formula, space group, theory, formation energy per atom [eV per atom]
Cr₃FeNi₂O₈, R3m, r²SCAN+U, -1.9
Ir₂Si₃Ta₃, Cmcm, DFT-PBE, -0.7
AsCrTe₃, P3m1, r²SCAN+rVV10, -0.2
InTh, Cmcm, DFT (r2SCAN), -0.4
HgK₂O₂, I4/mmm, DFT-PBE, -1.1
LaPtSn, P63/mmc, DFT (LDA), -1.0
Na₂Rh₃Se₆, C2/m, DFT (r2SCAN), -0.7
F₈HfHgLi₂, I-4, DFT (r2SCAN), -3.2